Simulation summary

CdHgS2 (I-42d), neutral Cu interstitial, 32-atom cell, from the pure elements | r2SCAN+D3(BJ)+SOC (remark: doubtful: it includes the strain energy of another functional's geometry) | ΔEf: 1.34 eV
AgAl3 (P4/nmm), (100) surface, 10.1 Å film | TM | N(E) within ~0.2 eV of EF: 0.415 states/eV per atom
L12 TiPd₃, Sc substitutional on Ti (Sc_Ti), 25% Sc | PBEsol+DMFT | largest persistent d-electron local moment in the paramagnet: 0.076 μB | maximum short-time (τ = 0) d-shell moment: 1.599 μB
monoclinic HfW₃Pd₄Si₄ (Pm) | PBEsol | V/N: 14.5 Å³ per atom
MAX-phase Mo₂GaC, Li substitutional on Mo (Li_Mo), 1 in 16 | LDA (remark: doubtful: it includes the strain energy of another functional's geometry) | substitution energy: -0.12 eV
(100)-oriented monoclinic IrIn surface (C2/m), 12.0 Å film | r2SCAN | work function Φ: 4.14 eV
LiBa2CuP2 (P-6m2), (11-20) surface, 6.4 Å film | PBEsol | specific surface energy: 0.81 J/m2
BaLa₃, slab cut parallel to the (11-20) plane, about 11 Å thick | HSE12s | calculated band-gap energy: 0.00 eV